Simulation summary

bilayer of H-WSTe (Te-W-S from the bottom) on MoSe2 midway between AbA BaB and AbA CbC stacking, anion positions in capital letters, lowest plane first, strained to remove the lattice mismatch; optB86b-vdW (remark: not checked against measurements); potential step ΔV (upper minus lower vacuum): -1248.2 mV